r²SCAN run on orthorhombic nickel monosilicide (NiSi) in Pnma, #62, freestanding 0.67-nm-thick (010)-oriented thin film, slab of 4 atomic layers, ordered O adlayer (3.5 atoms/nm²) on the top surface, 300 K, transport along [100] (remark: not checked against measurements) finished: ballistic electrical conductance per unit transverse length = 3.37 G₀/nm, ballistic conductance normalised to cross-sectional area = 0.391 ×10¹⁵ S/m², ballistic conductance per unit area relative to bulk = 0.604, conductivity ratio σ/σ_bulk assuming equal, constant relaxation times = 0.299, fraction of the adsorbate-free film's ballistic conductance along the same lattice direction = 0.573
PBEsol on rescaled r2SCAN geometries run on cubic gold (Au) in Fm-3m, #225, freestanding 0.95-nm-thick (111)-oriented thin film, 4-monolayer film, J ∥ [1-21], 300 K (remark: not checked against measurements) finished: width-normalised ballistic conductance for a chemical potential shift of -0.2 eV = 10.5 G₀/nm, width-normalised ballistic conductance for a chemical potential shift of -0.1 eV = 10.6 G₀/nm, width-normalised ballistic conductance for a chemical potential shift of +0.1 eV = 10.8 G₀/nm, width-normalised ballistic conductance for a chemical potential shift of +0.2 eV = 10.9 G₀/nm